Simulation summary

compound & space group & method & computed minimum direct band gap [eV] & measured \\
\hline
CaF2 & Fm-3m & HSE12s & 10.21 & smallest direct gap 11.7 eV (fluorite, single crystal, Γ15-Γ1 interband transition, above exciton peak, reflection spectra) \\
triclinic BrCaCl$_{5}$MgTl$_{2}$ & P1 & DD-r2SCANH & 5.811 & - \\